Calculated properties

- ZrN (Fm-3m), freestanding 1.83-nm-thick (100)-oriented thin film, 8 atomic layers, 300 K, current along [011], by projection on atomic spheres: DFT (r2SCAN) ballistic conductance projected onto layer 1 from the top (Zr + N), normalized to the total 11.5 %, ballistic conductance projected onto layer 2 from the top (Zr + N), normalized to the total 14.0 %, ballistic conductance projected onto layer 3 from the top (Zr + N), normalized to the total 11.9 %, ballistic conductance projected onto layer 4 from the top (Zr + N), normalized to the total 12.6 %
- IrAl (Pm-3m), freestanding 3.03-nm-thick (111)-oriented thin film, 35 atomic layers, both faces Al-terminated, 300 K, current along [10-1], by projection on atomic spheres: DFT (r2SCAN) relative contribution of atomic layer 13 from the top (aluminum) to the ballistic conductance 0.1 %, relative contribution of atomic layer 14 from the top (iridium) to the ballistic conductance 4.4 %, relative contribution of atomic layer 15 from the top (aluminum) to the ballistic conductance 0.2 %, relative contribution of atomic layer 16 from the top (iridium) to the ballistic conductance 4.9 %, relative contribution of atomic layer 17 from the top (aluminum) to the ballistic conductance 0.2 %, relative contribution of atomic layer 18 from the top (iridium) to the ballistic conductance 5.1 %
- Ir (Fm-3m), freestanding 3.11-nm-thick (111)-oriented thin film, 14 atomic layers, with 7.8 H atoms/nm² adsorbed in an ordered layer on the top face, 300 K, current along [10-1], by projection on atomic spheres: DFT (r2SCAN) relative contribution of adsorbed hydrogen to the ballistic conductance 0.0 %, G_layer/G_total (ballistic, layer 1 from the top) 7.1 %, G_layer/G_total (ballistic, layer 2 from the top) 6.6 %, G_layer/G_total (ballistic, layer 3 from the top) 6.3 %, G_layer/G_total (ballistic, layer 4 from the top) 6.8 %, G_layer/G_total (ballistic, layer 5 from the top) 7.0 %
- CoSi₂ (Fm-3m), freestanding 1.84-nm-thick (111)-oriented thin film, 18 atomic layers, both faces Si-terminated and cut 0.77 Å above the next Co layer, with 8.2 N atoms/nm² adsorbed in an ordered layer on the top face, 300 K, current along [10-1], by projection on atomic spheres: DFT (r2SCAN) (remark: the adsorbed layer is unstable against desorbing as molecules) relative contribution of atomic layer 12 from the top (silicon) to the ballistic conductance 1.8 %, relative contribution of atomic layer 13 from the top (silicon) to the ballistic conductance 2.0 %, relative contribution of atomic layer 14 from the top (cobalt) to the ballistic conductance 14.1 %, relative contribution of atomic layer 15 from the top (silicon) to the ballistic conductance 1.9 %, relative contribution of atomic layer 16 from the top (silicon) to the ballistic conductance 2.3 %, relative contribution of atomic layer 17 from the top (cobalt) to the ballistic conductance 17.6 %
- RuAl (Pm-3m), freestanding 1.9-nm-thick (110)-oriented thin film, 9 atomic layers, with 7.9 O atoms/nm² adsorbed in an ordered layer on the top face, 300 K, current along [001], by projection on atomic spheres: DFT (r2SCAN) (remark: magnetic here, unlike the bulk, perhaps spuriously; functionals differ widely on its moments) relative contribution of adsorbed oxygen to the ballistic conductance 0.6 %, ballistic conductance projected onto layer 1 from the top (Al + Ru), normalized to the total 10.7 %, ballistic conductance projected onto layer 2 from the top (Al + Ru), normalized to the total 10.9 %, ballistic conductance projected onto layer 3 from the top (Al + Ru), normalized to the total 8.8 %, ballistic conductance projected onto layer 4 from the top (Al + Ru), normalized to the total 12.2 %, ballistic conductance projected onto layer 5 from the top (Al + Ru), normalized to the total 11.6 %
- NiSi (Pnma), freestanding 3.06-nm-thick (001)-oriented thin film, 44 atomic layers, both faces Si-terminated and cut 0.59 Å above the next Ni layer, 300 K, current along [010], by projection on atomic spheres: DFT (r2SCAN) (remark: a slightly lower magnetic state may exist) relative contribution of atomic layer 19 from the top (nickel) to the ballistic conductance 3.3 %, relative contribution of atomic layer 20 from the top (silicon) to the ballistic conductance 0.9 %, relative contribution of atomic layer 21 from the top (silicon) to the ballistic conductance 0.9 %, relative contribution of atomic layer 22 from the top (nickel) to the ballistic conductance 3.4 %
- MoSi2 (I4/mmm), free-standing 1.17 nm thick (001) film, 9 atomic layers, both faces Si-terminated and cut 1.29 Å above the next Mo layer, with 9.7 O atoms/nm² adsorbed in an ordered layer on the top face, 300 K, current along [010], by projection on atomic spheres: DFT (r2SCAN) (remark: partly reconstructed from the ideal cut) relative contribution of adsorbed oxygen to the ballistic conductance 3.2 %, relative contribution of atomic layer 1 from the top (silicon) to the ballistic conductance 1.4 %, relative contribution of atomic layer 2 from the top (molybdenum) to the ballistic conductance 31.6 %, relative contribution of atomic layer 3 from the top (silicon) to the ballistic conductance 1.1 %, relative contribution of atomic layer 4 from the top (silicon) to the ballistic conductance 1.3 %, relative contribution of atomic layer 5 from the top (molybdenum) to the ballistic conductance 22.2 %
- Os (P6₃/mmc), freestanding 0.41-nm-thick (11-20)-oriented thin film, 3 atomic layers, 300 K, current along [0001], by projection on atomic spheres: DFT (r2SCAN) (remark: magnetic here, unlike the bulk, perhaps spuriously; functionals differ widely on its moments; another spin state competes) G_layer/G_total (ballistic, layer 1 from the top) 28.0 %, G_layer/G_total (ballistic, layer 2 from the top) 44.0 %
- Rh (Fm-3m), freestanding 2.2-nm-thick (111)-oriented thin film, 10 atomic layers, 300 K, current along [10-1], by projection on atomic spheres: DFT (r2SCAN) (remark: magnetic here, unlike the bulk, perhaps spuriously; functionals differ widely on its moments) G_layer/G_total (ballistic, layer 1 from the top) 11.0 %, G_layer/G_total (ballistic, layer 2 from the top) 10.4 %, G_layer/G_total (ballistic, layer 3 from the top) 9.1 %, G_layer/G_total (ballistic, layer 4 from the top) 9.5 %, G_layer/G_total (ballistic, layer 5 from the top) 10.0 %
- Mo (Im-3m), freestanding 3.94-nm-thick (100)-oriented thin film, 25 atomic layers, 300 K, current along [001], by projection on atomic spheres: DFT (r2SCAN) G_layer/G_total (ballistic, layer 1 from the top) 10.2 %, G_layer/G_total (ballistic, layer 2 from the top) 2.5 %, G_layer/G_total (ballistic, layer 3 from the top) 4.4 %, G_layer/G_total (ballistic, layer 4 from the top) 2.8 %, G_layer/G_total (ballistic, layer 5 from the top) 3.7 %, G_layer/G_total (ballistic, layer 6 from the top) 3.1 %
- NiAl (Pm-3m), free-standing 0.41 nm thick (111) film, 5 atomic layers, both faces Al-terminated, 300 K, current along [10-1], by projection on atomic spheres: DFT (r2SCAN) relative contribution of atomic layer 1 from the top (aluminum) to the ballistic conductance 7.4 %, relative contribution of atomic layer 2 from the top (nickel) to the ballistic conductance 40.0 %, relative contribution of atomic layer 3 from the top (aluminum) to the ballistic conductance 5.1 %
- Ta (Im-3m), free-standing 2.98 nm thick (100) film, 18 atomic layers, 300 K, current along [001], by projection on atomic spheres: DFT (r2SCAN) G_layer/G_total (ballistic, layer 1 from the top) 4.2 %, G_layer/G_total (ballistic, layer 2 from the top) 3.5 %, G_layer/G_total (ballistic, layer 3 from the top) 4.5 %, G_layer/G_total (ballistic, layer 4 from the top) 6.0 %, G_layer/G_total (ballistic, layer 5 from the top) 6.3 %, G_layer/G_total (ballistic, layer 6 from the top) 6.4 %
- Al₃Sc (Pm-3m), suspended 1.55 nm diameter [110]-oriented nanowire, 64 atoms per repeat, as Al48Sc16, 300 K, current along the wire, by projection on atomic spheres: DFT (r2SCAN) relative contribution of under-coordinated atoms to the ballistic conductance 66.0 %
- TaN (P-6m2), suspended 1.23 nm diameter [10-10]-oriented nanowire, 56 atoms per repeat, as Ta28N28, 300 K, current along the wire, by projection on atomic spheres: DFT (r2SCAN) (remark: magnetic here, unlike the bulk, perhaps spuriously; very sensitive to the Fermi level; another spin state competes; the k-mesh may miscount a channel) relative contribution of under-coordinated atoms to the ballistic conductance 70.0 %
- Nb (Im-3m), free-standing 2.35 nm thick (110) film, 10 atomic layers, 300 K, current along [1-1-1], by projection on atomic spheres: DFT (r2SCAN) G_layer/G_total (ballistic, layer 1 from the top) 10.2 %, G_layer/G_total (ballistic, layer 2 from the top) 8.1 %, G_layer/G_total (ballistic, layer 3 from the top) 10.3 %, G_layer/G_total (ballistic, layer 4 from the top) 10.5 %, G_layer/G_total (ballistic, layer 5 from the top) 10.8 %
- Ag (Fm-3m), freestanding 0.62-nm-thick (100)-oriented thin film, 3 atomic layers, 300 K, current along [011], by projection on atomic spheres: DFT (r2SCAN) G_layer/G_total (ballistic, layer 1 from the top) 33.1 %, G_layer/G_total (ballistic, layer 2 from the top) 33.8 %
- RhAl (Pm-3m), free-standing 1.94 nm thick (100) film, 13 atomic layers, both faces Al-terminated, 300 K, current along [010], by projection on atomic spheres: DFT (r2SCAN) (remark: magnetic here, unlike the bulk, perhaps spuriously) relative contribution of atomic layer 1 from the top (aluminum) to the ballistic conductance 4.4 %, relative contribution of atomic layer 2 from the top (rhodium) to the ballistic conductance 20.1 %, relative contribution of atomic layer 3 from the top (aluminum) to the ballistic conductance 1.1 %, relative contribution of atomic layer 4 from the top (rhodium) to the ballistic conductance 11.6 %, relative contribution of atomic layer 5 from the top (aluminum) to the ballistic conductance 1.0 %, relative contribution of atomic layer 6 from the top (rhodium) to the ballistic conductance 11.3 %
- TiSi2 (Fddd), free-standing 1.7 nm thick (001) film, with a the shortest axis and c the longest, 8 atomic layers, with 5.1 N atoms/nm² adsorbed in an ordered layer on the top face, 300 K, current along [1-10], by projection on atomic spheres: DFT (r2SCAN) (remark: magnetic here, unlike the bulk, perhaps spuriously; functionals differ widely on its moments) relative contribution of adsorbed nitrogen to the ballistic conductance 1.1 %, ballistic conductance projected onto layer 1 from the top (Ti + Si), normalized to the total 15.2 %, ballistic conductance projected onto layer 2 from the top (Ti + Si), normalized to the total 12.9 %, ballistic conductance projected onto layer 3 from the top (Ti + Si), normalized to the total 11.7 %, ballistic conductance projected onto layer 4 from the top (Ti + Si), normalized to the total 11.0 %, ballistic conductance projected onto layer 5 from the top (Ti + Si), normalized to the total 10.5 %
- RhSi (P2₁3), freestanding 0.81-nm-thick (111)-oriented thin film, 12 atomic layers, unlike faces with the top one Rh-terminated and cut 0.81 Å above the next Si layer, 300 K, current along [10-1], by projection on atomic spheres: DFT (r2SCAN) (remark: very sensitive to the Fermi level) relative contribution of atomic layer 7 from the top (rhodium) to the ballistic conductance 24.6 %, relative contribution of atomic layer 8 from the top (silicon) to the ballistic conductance 0.7 %, relative contribution of atomic layer 9 from the top (rhodium) to the ballistic conductance 9.6 %, relative contribution of atomic layer 10 from the top (silicon) to the ballistic conductance 3.9 %, relative contribution of atomic layer 11 from the top (rhodium) to the ballistic conductance 25.0 %, relative contribution of atomic layer 12 from the top (silicon) to the ballistic conductance 2.1 %
- CuAl₂ (I4/mcm), freestanding 1.84-nm-thick (110)-oriented thin film, 17 atomic layers, both faces Al-terminated and cut 1.35 Å above the next Al layer, 300 K, current along [001], by projection on atomic spheres: DFT (r2SCAN) relative contribution of atomic layer 7 from the top (copper) to the ballistic conductance 13.0 %, relative contribution of atomic layer 8 from the top (aluminum) to the ballistic conductance 2.5 %, relative contribution of atomic layer 9 from the top (aluminum) to the ballistic conductance 5.3 %
- Pt (Fm-3m), free-standing 4.07 nm thick (111) film, 18 atomic layers, 300 K, current along [10-1], by projection on atomic spheres: DFT-PBEsol G_layer/G_total (ballistic, layer 13 from the top) 5.5 %, G_layer/G_total (ballistic, layer 14 from the top) 5.4 %, G_layer/G_total (ballistic, layer 15 from the top) 5.5 %, G_layer/G_total (ballistic, layer 16 from the top) 5.7 %, G_layer/G_total (ballistic, layer 17 from the top) 6.0 %, G_layer/G_total (ballistic, layer 18 from the top) 5.2 %
- NiSi₂ (Fm-3m), freestanding 1.26-nm-thick (100)-oriented thin film, 9 atomic layers, both faces Si-terminated, 300 K, current along [011], by projection on atomic spheres: DFT (r2SCAN) relative contribution of atomic layer 1 from the top (silicon) to the ballistic conductance 16.9 %, relative contribution of atomic layer 2 from the top (nickel) to the ballistic conductance 14.7 %, relative contribution of atomic layer 3 from the top (silicon) to the ballistic conductance 5.4 %, relative contribution of atomic layer 4 from the top (nickel) to the ballistic conductance 10.2 %, relative contribution of atomic layer 5 from the top (silicon) to the ballistic conductance 5.7 %
- RuSi (Pm-3m), freestanding 0.42-nm-thick (111)-oriented thin film, 5 atomic layers, both faces Si-terminated, 300 K, current along [10-1], by projection on atomic spheres: DFT (r2SCAN) relative contribution of atomic layer 1 from the top (silicon) to the ballistic conductance 7.7 %, relative contribution of atomic layer 2 from the top (ruthenium) to the ballistic conductance 39.3 %, relative contribution of atomic layer 3 from the top (silicon) to the ballistic conductance 6.0 %
- Au (Fm-3m), freestanding 3.1-nm-thick (100)-oriented thin film, 15 atomic layers, 300 K, current along [011], by projection on atomic spheres: DFT (r2SCAN) G_layer/G_total (ballistic, layer 7 from the top) 6.8 %, G_layer/G_total (ballistic, layer 8 from the top) 6.8 %
- WSi₂ (I4/mmm), freestanding 1.36-nm-thick (110)-oriented thin film, 6 atomic layers, 300 K, current along [1-1-1], by projection on atomic spheres: DFT (r2SCAN) ballistic conductance projected onto layer 1 from the top (W + Si), normalized to the total 29.7 %, ballistic conductance projected onto layer 2 from the top (W + Si), normalized to the total 10.0 %, ballistic conductance projected onto layer 3 from the top (W + Si), normalized to the total 10.2 %
- CoSi (P213), free-standing 1.24 nm thick (110) film, 24 atomic layers, both faces Si-terminated and cut 0.58 Å above the next Co/Si layer, 300 K, current along [001], by projection on atomic spheres: DFT (r2SCAN) (remark: magnetic here, unlike the bulk, perhaps spuriously; functionals differ widely on its moments) relative contribution of atomic layer 13 from the top (silicon) to the ballistic conductance 0.3 %, ballistic conductance projected onto layer 14 from the top (Co + Si), normalized to the total 6.9 %, relative contribution of atomic layer 15 from the top (cobalt) to the ballistic conductance 5.5 %, relative contribution of atomic layer 16 from the top (cobalt) to the ballistic conductance 5.6 %, ballistic conductance projected onto layer 17 from the top (Co + Si), normalized to the total 5.1 %, relative contribution of atomic layer 18 from the top (silicon) to the ballistic conductance 0.3 %
- NbAs (I4₁md), freestanding 0.59-nm-thick (001)-oriented thin film, 4 atomic layers, unlike faces with the top one Nb-terminated, with 8.3 N atoms/nm² adsorbed in an ordered layer on the top face, 300 K, current along the more conductive in-plane <100> axis, by projection on atomic spheres: DFT (r2SCAN) relative contribution of adsorbed nitrogen to the ballistic conductance 11.3 %, relative contribution of atomic layer 1 from the top (niobium) to the ballistic conductance 22.6 %, relative contribution of atomic layer 2 from the top (arsenic) to the ballistic conductance 11.1 %, relative contribution of atomic layer 3 from the top (niobium) to the ballistic conductance 37.6 %, relative contribution of atomic layer 4 from the top (arsenic) to the ballistic conductance 17.5 %
- CoAl (Pm-3m), freestanding 1.87-nm-thick (111)-oriented thin film, 23 atomic layers, both faces Al-terminated, 300 K, current along [10-1], by projection on atomic spheres: DFT-PBEsol relative contribution of atomic layer 1 from the top (aluminum) to the ballistic conductance 1.4 %, relative contribution of atomic layer 2 from the top (cobalt) to the ballistic conductance 15.4 %, relative contribution of atomic layer 3 from the top (aluminum) to the ballistic conductance 0.6 %, relative contribution of atomic layer 4 from the top (cobalt) to the ballistic conductance 7.6 %, relative contribution of atomic layer 5 from the top (aluminum) to the ballistic conductance 0.3 %, relative contribution of atomic layer 6 from the top (cobalt) to the ballistic conductance 6.9 %
- Al (Fm-3m), freestanding 1.15-nm-thick (111)-oriented thin film, 5 atomic layers, with 7.3 H atoms/nm² adsorbed in an ordered layer on the top face, 300 K, current along [10-1], by projection on atomic spheres: DFT (r2SCAN) (remark: the adsorbed layer is unstable against desorbing as molecules) relative contribution of adsorbed hydrogen to the ballistic conductance 2.3 %, G_layer/G_total (ballistic, layer 1 from the top) 20.2 %, G_layer/G_total (ballistic, layer 2 from the top) 18.7 %, G_layer/G_total (ballistic, layer 3 from the top) 19.0 %, G_layer/G_total (ballistic, layer 4 from the top) 19.6 %, G_layer/G_total (ballistic, layer 5 from the top) 20.2 %
- W (Im-3m), freestanding 0.46-nm-thick (111)-oriented thin film, 5 atomic layers, 300 K, current along [10-1], by projection on atomic spheres: DFT (r2SCAN) (remark: very sensitive to the Fermi level) G_layer/G_total (ballistic, layer 1 from the top) 26.0 %, G_layer/G_total (ballistic, layer 2 from the top) 15.1 %, G_layer/G_total (ballistic, layer 3 from the top) 17.7 %
- TaP (I41md), free-standing 0.43 nm thick (112) film, 4 atomic layers, unlike faces with the top one Ta-terminated, 300 K, current along [1-10], by projection on atomic spheres: DFT (r2SCAN) (remark: gapped, so only thermal carriers conduct and the value is very unsure) relative contribution of atomic layer 1 from the top (tantalum) to the ballistic conductance 43.6 %, relative contribution of atomic layer 2 from the top (phosphorus) to the ballistic conductance 4.0 %, relative contribution of atomic layer 3 from the top (tantalum) to the ballistic conductance 43.8 %, relative contribution of atomic layer 4 from the top (phosphorus) to the ballistic conductance 8.6 %
- Ru (P63/mmc), free-standing 0.94 nm diameter [2-1-10] nanowire, 14 atoms per repeat, 300 K, current along the wire, by projection on atomic spheres: DFT (r2SCAN) (remark: magnetic here, unlike the bulk, perhaps spuriously; functionals differ widely on its moments; its moments gain little, and may vanish with more k-points) relative contribution of under-coordinated atoms to the ballistic conductance 79.0 %